DFT results

transition-state theory on r2SCAN+rVV10 gives the reaction Sn-O + NH3 → Sn-NH2 + H-O of one molecule with one Sn-O bond in amorphous SnO2 (at one 2.05 Å bond picked for a low transition state, with the attacked Sn bonded to 5 O, and the leaving O to 3 Sn at angles of 106° and 126° to the bond) (remark: not checked against measurements; a learned potential made the glass; other bonds change too; may be several orders of magnitude too high; the search is unsure in glasses with a metal; includes the molecule's move from another atom, where it may react more easily; the attacked bond doesn't fully break; no tunnelling or back reaction) a decadic logarithm of the rate coefficient in s⁻¹ for a molecule in the site neighbouring the bond at 25 °C of 7.1.